Calculated properties

the study of adsorption in HSE06 (starting from r²SCAN's structures) gives the (110) surface of Ru2AlGe in Fm-3m an energy of hydrogen adsorption with the Heyd–Scuseria–Ernzerhof (HSE06) functional of -0.65 eV, a ΔE_ads(CO) at the HSE06 level of -2.137 eV and a HSE06-calculated ΔE_H* − ΔE_CO* of 1.49 eV.

the study of adsorption in HSE06 (starting from r²SCAN's structures) predicts that the (110) surface of B2 MgAu in Pm-3m has an energy of hydrogen adsorption with the Heyd–Scuseria–Ernzerhof (HSE06) functional of 0.092 eV, a ΔE_ads(CO) at the HSE06 level of -0.25 eV and a HSE06-calculated ΔE_H* − ΔE_CO* of 0.34 eV.

the study of adsorption in HSE06 (starting from r²SCAN's structures) predicts that a (100)-oriented surface of mullite-type Bi2Fe4O9 has an energy of hydrogen adsorption with the Heyd–Scuseria–Ernzerhof (HSE06) functional of -0.83 eV.

the study of adsorption in HSE06 (starting from r²SCAN+rVV10's structures) predicts that a (010)-oriented surface of Sr3AlSb3 in Cmce (slab: large) (remark: at this coverage) has an energy of hydrogen adsorption with the Heyd–Scuseria–Ernzerhof (HSE06) functional of -0.76 eV.

the study of adsorption in HSE06 (starting from r²SCAN's structures) predicts that a (011)-oriented surface of α-diniobium carbide in Pnma has an energy of hydrogen adsorption with the Heyd–Scuseria–Ernzerhof (HSE06) functional of -1.335 eV.

the study of adsorption in HSE06 (starting from r²SCAN's structures) predicts that the (130) surface of ScPt2Si in Cmcm has an energy of hydrogen adsorption with the Heyd–Scuseria–Ernzerhof (HSE06) functional of -0.71 eV, a ΔE_ads(CO) at the HSE06 level of -1.12 eV and a HSE06-calculated ΔE_H* − ΔE_CO* of 0.41 eV.

the study of adsorption in HSE06 (starting from r²SCAN's structures) predicts that a (0001)-oriented surface of NaInSb in P-3m1 (remark: at this coverage) has an energy of hydrogen adsorption with the Heyd–Scuseria–Ernzerhof (HSE06) functional of 0.869 eV and a HSE06-calculated ΔE_H* − ΔE_CO* of 0.95 eV.

the study of adsorption in HSE06 (starting from r²SCAN's structures) gives the (10-1) surface of Zr2S3 in C2/m an energy of hydrogen adsorption with the Heyd–Scuseria–Ernzerhof (HSE06) functional of 0.44 eV.

the study of adsorption in HSE06 (starting from r²SCAN's structures) gives a (101)-oriented surface of YNb2Ga4 in I4/mmm an energy of hydrogen adsorption with the Heyd–Scuseria–Ernzerhof (HSE06) functional of -0.62 eV, an energy of nitrogen adsorption with the Heyd–Scuseria–Ernzerhof (HSE06) functional of -0.90 eV and a HSE06 adsorption energy difference ΔE_H* − ΔE_N* of 0.27 eV.

the study of adsorption in HSE06 (starting from r²SCAN's structures) gives the (130) surface of V3GaC in Cmcm an energy of hydrogen adsorption with the Heyd–Scuseria–Ernzerhof (HSE06) functional of -1.18 eV, an energy of chlorine adsorption with the Heyd–Scuseria–Ernzerhof (HSE06) functional of -2.11 eV and a HSE06 adsorption energy difference ΔE_H* − ΔE_Cl* of 0.93 eV.

the study of adsorption in HSE06 (starting from r²SCAN's structures) predicts that a (010)-oriented surface of HgZn2Te3 in Cc has an energy of hydrogen adsorption with the Heyd–Scuseria–Ernzerhof (HSE06) functional of 1.37 eV.

the study of adsorption in HSE06 (starting from r²SCAN's structures) gives a (31-2)-oriented surface of Mg4ZnO5 in C2/m an energy of hydrogen adsorption with the Heyd–Scuseria–Ernzerhof (HSE06) functional of 1.45 eV.

the study of adsorption in HSE06 (starting from r²SCAN's structures) gives a (001)-oriented surface of Zr4TiN5 in I4/m an energy of hydrogen adsorption with the Heyd–Scuseria–Ernzerhof (HSE06) functional of -0.23 eV.

the study of adsorption in HSE06 (starting from r²SCAN's structures) predicts that a (112)-oriented surface of Rh2HfSn in I4/mmm has an energy of hydrogen adsorption with the Heyd–Scuseria–Ernzerhof (HSE06) functional of -0.54 eV, an energy of sulfur adsorption with the Heyd–Scuseria–Ernzerhof (HSE06) functional of -1.551 eV and a HSE06 adsorption energy difference ΔE_H* − ΔE_S* of 1.02 eV.

the study of adsorption in HSE06 (starting from r²SCAN's structures) predicts that a (010)-oriented surface of Zr2CuGe4 in Cmcm has an energy of hydrogen adsorption with the Heyd–Scuseria–Ernzerhof (HSE06) functional of 0.10 eV, a ΔE_ads(OH) at the HSE06 level of -0.048 eV and a HSE06-calculated ΔE_H* − ΔE_OH* of 0.14 eV.

the study of adsorption in HSE06 (starting from r²SCAN+rVV10's structures) gives a (100)-oriented surface of Ag2SnSe2S in Cmc21 an energy of hydrogen adsorption with the Heyd–Scuseria–Ernzerhof (HSE06) functional of 0.98 eV.

the study of adsorption in HSE06 (starting from r²SCAN's structures) gives the (001) surface of Hf2GaSb3 in P-4m2 (slab: large) an energy of hydrogen adsorption with the Heyd–Scuseria–Ernzerhof (HSE06) functional of -0.03 eV.

the study of adsorption in HSE06 (starting from r²SCAN's structures) predicts that a (010)-oriented surface of Ti5NbC3 in C2/m has an energy of hydrogen adsorption with the Heyd–Scuseria–Ernzerhof (HSE06) functional of -1.28 eV, an energy of nitrogen adsorption with the Heyd–Scuseria–Ernzerhof (HSE06) functional of -2.66 eV and a HSE06 adsorption energy difference ΔE_H* − ΔE_N* of 1.377 eV.

the study of adsorption in HSE06 (starting from r²SCAN's structures) gives a (201)-oriented surface of Zr3S4 in Cmmm an energy of hydrogen adsorption with the Heyd–Scuseria–Ernzerhof (HSE06) functional of -0.08 eV, a ΔE_ads(OH) at the HSE06 level of -1.312 eV and a HSE06-calculated ΔE_H* − ΔE_OH* of 1.23 eV.

the study of adsorption in HSE06 (starting from r²SCAN's structures) gives a (111)-oriented surface of ZrZnGe2 in P4/mmm an energy of hydrogen adsorption with the Heyd–Scuseria–Ernzerhof (HSE06) functional of 0.253 eV.

the study of adsorption in HSE06 (starting from r²SCAN's structures) predicts that a (001)-oriented surface of CaPdCu in Imma has an energy of hydrogen adsorption with the Heyd–Scuseria–Ernzerhof (HSE06) functional of -0.721 eV, a ΔE_ads(CO) at the HSE06 level of -1.45 eV and a HSE06-calculated ΔE_H* − ΔE_CO* of 0.73 eV.

the study of adsorption in HSE06 (starting from r²SCAN's structures) predicts that the (0001) surface of Li3Ir2Al3 in R3m has an energy of hydrogen adsorption with the Heyd–Scuseria–Ernzerhof (HSE06) functional of -0.71 eV, an energy of sulfur adsorption with the Heyd–Scuseria–Ernzerhof (HSE06) functional of -1.707 eV and a HSE06 adsorption energy difference ΔE_H* − ΔE_S* of 1.00 eV.

the study of adsorption in HSE06 (starting from r²SCAN's structures) predicts that a (0001)-oriented surface of niobium gallium carbide MAX phase in P63/mmc has an energy of hydrogen adsorption with the Heyd–Scuseria–Ernzerhof (HSE06) functional of -1.33 eV.

the study of adsorption in HSE06 (starting from r²SCAN's structures) predicts that a (001)-oriented surface of Ta4MoC4 in I4/m has an energy of hydrogen adsorption with the Heyd–Scuseria–Ernzerhof (HSE06) functional of -0.45 eV, an energy of nitrogen adsorption with the Heyd–Scuseria–Ernzerhof (HSE06) functional of -1.73 eV and a HSE06 adsorption energy difference ΔE_H* − ΔE_N* of 1.286 eV.